Compound  Symmetry  System  Method  Remark  Result
diplatinum silicide  I4/mmm  free-standing 0.41 nm thick (112) film, thickness of 2 atomic planes  PBEsol on rescaled r²SCAN geometries  not checked against measurements  excess energy over the bulk crystal (0 K) 0.823 eV/atom; excess energy per nominal surface area (0 K) 1.75 J/m²
non-crystalline In–Ga–Zn oxide with [In]:[Ga]:[Zn] = 4:1:1  -  In atom (bonded to 5 O; to 4 O without the defect; 3.72 Å from the defect) at an O vacancy (charge +2; the missing O was bonded to 2 In and 1 Ga; nearest metals In at 2.0 Å, Ga at 2.1 Å, In at 2.7 Å, Zn at 3.1 Å and Ga at 3.1 Å)  DFT-r2SCAN  such values missed their lab check, which had only other elements; a learned potential made the glass  quadrupole coupling C_Q of ¹¹⁵In -239 MHz; field-gradient asymmetry η 0.84
O_i near the SiO2/Al0.25Ga0.75N interface, both polar faces of Al0.25Ga0.75N  -  5.7 Å into the amorphous SiO2 from interface 2, the N face, (000-1), of Al0.25Ga0.75N against SiO2, bonded to 1 O + 1 Si at charge +1, bonded to 1 Ga + 1 Si at charge -2  DFT-HSE06  one site in one model  net spin moment (charge state +1) 1 μB; length of the O atom's shortest bond, to O (charge state +1) 1.299 Å; intrinsic atomic orbital (IAO) charge of the O atom (charge state +1) -0.18 e; largest Hirshfeld spin of one atom, on O (charge state +1) 0.46 μB
monoclinic HfO2  P21/c  Ta on Hf's site next to Y on Hf's site, charge +1, spin 1/2, about C1 symmetry, nucleus: Hf with 7 O at 2.06 to 2.18 Å, 2.15 Å from the atom with the most spin  DD-PBE0 on HSE06 geometries  the isotropic part lacks core polarization  isotropic ¹⁷⁷Hf hyperfine coupling a -17.4 MHz; axial ¹⁷⁷Hf hyperfine coupling b (A∥ = a + 2b) 0.70 MHz
CeO2  Fm-3m  fluorite-type structure, in shear on (001) along [100], other stresses relaxed  DFT-r2SCAN  on a k-mesh that may miss the band edges; past the first instability in r2SCAN  calculated band gap (at 49% shear strain) 2.02 eV
non-crystalline In–Ga–Zn oxide with [In]:[Ga]:[Zn] = 5:1:3  -  In atom (neighbours O at 2.01, 2.09, 2.13, 2.14 and 2.32 Å; nearest metal In at 3.13 Å; 2.61 Å from the defect) at interstitial H (charge +1; as a hydroxyl; nearest metals Zn at 2.6 Å, In at 2.6 Å, In at 2.7 Å, In at 2.7 Å and In at 2.8 Å)  DFT-r2SCAN  not checked against measurements; a learned potential made the glass; without the cell's charged background, about 0.2 eV higher per unit of positive charge; with the core hole its sign may differ  initial-state In 1s binding-energy shift (relative to its element's mean in the defect-free film) 0.17 eV; initial-state In 1s binding-energy shift (relative to the same atom without the defect) 0.27 eV
Mg_2 on clean β-Mo2N(001)  -  best structure from the search, no reaction with the substrate  r²SCAN+rVV10  this method missed its lab check; the slab's magnetism may be an artefact  binding energy per atom against isolated adatoms (positive if bound) 0.18 eV; energy to detach one atom as an isolated adatom 0.36 eV; energy per atom relative to the bulk metal -0.22 eV; binding energy per atom against free atoms (positive if bound) 2.04 eV
amorphous Ga2O3  -  Ga atom (bonded to 5 O; 4.00 Å from the defect) at an O vacancy (charge +2; the missing O was bonded to 3 Ga; nearest metals Ga at 1.9 Å, Ga at 2.2 Å, Ga at 2.9 Å, Ga at 3.0 Å and Ga at 3.2 Å)  DFT-r2SCAN  such values missed their lab check; a learned potential made the glass; includes a lasting rearrangement of the glass  quadrupole coupling C_Q of ⁷¹Ga 8.5 MHz; field-gradient asymmetry η 0.71
alpha-aluminum(III) oxide  -  complex of a Ca dopant on an Al site and a Si dopant on an Al site, lowest-energy structure taken separately for each charge  DFT-r2SCAN  not checked against measurements  relaxation volume (charge 0) 8.6 Å³; slope of the formation energy with tensile biaxial strain in the (001) plane (charge 0) -285 meV/%; slope of the formation energy with tensile strain under uniaxial stress along [100] (charge 0) -101 meV/%
interstitial In in amorphous Cu50Ta50  -  relaxed from the largest voids, site-averaged  DFT-r2SCAN  a learned potential made the glass  Bader charge of In (at the easiest hop's saddle) -0.02 e; Bader volume of In (at the easiest hop's saddle) 17.9 Å³; magnetic moment of In (at the easiest hop's saddle) 0 μB; distance from In to its nearest atom (at the easiest hop's saddle) 2.45 Å
OSiMe3- and OH-terminated amorphous SiO2 (2.1 and 2.1 per nm², respectively)  -  C atom (in C2HF3O2; bonded to 3 F and C) of reacted CF3COOH (turned into C3H4F3O2 (with CH3 from the slab, on Si)), surface concentration Γ = 0.69 nm⁻²  PBEsol ΔSCF on r²SCAN+rVV10 geometries  its lab check passed, but had no case like this; one small patch, and a learned potential made the glass; the surface is metastable, as it has a lower form; other products may be lower  core-level C 1s binding energy (from the vacuum level of the adsorbate-free surface, calibrated to one measured line) 296.82 eV
interstitial Zn in amorphous Pd80Si20  -  relaxed from the largest voids, site-averaged  PBEsol on r²SCAN geometries  the same calculation in r2SCAN missed its lab check; a learned potential made the glass; single hops understate the barrier to diffusion  barrier of the easiest single hop 0.78 eV
cleavage of the Mo–O bond by HF in water for the MoO2(OH)-OMoO2OH cluster model of MoO3  -  3 additional explicit water molecules, 1 M etchant, pathway in which the metal first binds the incoming group  ωB97M-V/SMD//B3LYP-D4  this method missed its lab check; the metal has fewer neighbors than in many solids, so may react far more easily than its film; the metal may hold too few waters; ωB97M-V's barriers on metals are below measured ones; forms with a further bridge, which can be much lower, were left out  continuum solvation part of the Gibbs energy barrier at 25 °C -29.4 kJ/mol; zero-point part of the Gibbs energy barrier at 25 °C -12.1 kJ/mol; thermal enthalpy part of the Gibbs energy barrier at 25 °C -1.4 kJ/mol; entropic (-TΔS) part of the Gibbs energy barrier at 25 °C 1.9 kJ/mol
loss of one H atom from adsorbed CH3OH to the Mo(110) surface, leaving CH3O* and H*, at an oxygen precoverage of 8.0 atoms per nm²  -  surface cell area 1.12 nm²  rev-vdW-DF2  -  O-H distance in the transition state (breaking bond) 1.25 Å; magnitude of the transition state's imaginary frequency (rigid slab) 1337 cm-1; net Bader charge on the adsorbate in the transition state -0.30 e; zero-point correction to the forward barrier -0.19 eV
lead zirconate titanate 50/50  R3m  As dopant on an O site, Wyckoff position 9b, surrounded by 1 zirconium, 1 titanium and 1 lead atoms at 2.19 Å on average, optimal growth conditions for forming this defect, arsenic and oxygen chemical potentials of -0.07 and -2.35 eV relative to the pure elements  r²SCAN with HSE06 band edges  an unsure finite-size correction; not checked against measurements  formation energy with Fermi level at valence band top (charge +7) -8.23 eV
NH2/H-terminated AlN(10-10) (one NH2 on each top-layer Al, one H on each top-layer N)  -  Al atom (bonded to 3 Cl, and to 2 N of the surface) of intact adsorbed AlCl3, surface concentration Γ = 1.08 nm⁻²  r²SCAN ΔSCF on r²SCAN+rVV10 geometries  its lab check passed, but had no case like this  core-level Al 2p3/2 binding-energy shift (relative to the substrate's own line) 1.00 eV; initial-state part of the Al 2p3/2 shift (relative to the substrate's own line) 0.61 eV; final-state (screening) part of the Al 2p3/2 shift (relative to the substrate's own line) 0.39 eV